{"compound": "LaFeC₂", "space_group": "Cc", "method": "DFT-r2SCAN", "remark": "doubtful", "volume per atom [Å³ per atom]": 13.9}
{"compound": "SrCaMgH₆", "space_group": "P3̄m1", "system": "2 + 2 superlattice", "method": "DFT (LDA)", "volume per atom [Å³ per atom]": 10.5}
{"compound": "Al₆N₃P₂As", "space_group": "Pm", "method": "DFT-r2SCAN", "volume per atom [Å³ per atom]": 14.9}
{"compound": "La₂Rh₂B₂CN", "space_group": "P4mm", "system": "1 + 1 superlattice", "method": "vdW-DF-cx", "volume per atom [Å³ per atom]": 14.2}